DFT results

compound & case & method & min. d(In–In), intracluster [angstrom] & shortest distance to a surface O atom [angstrom] & Bader net charge on the supported cluster (positive = electron-deficient) [e] & net spin magnetization of the cluster by Hirshfeld partitioning [μB] & adhesion energy relative to the free cluster frozen in its supported geometry (positive = bound) [eV] \\
\hline
adsorbed In4 cluster on otherwise adsorbate-free wurtzite ZnO(10-10) & most stable 3D or vertical isomer & r2SCAN+rVV10 & 2.87 & 2.25 & 1.08 & 0.0 & 4.15 \\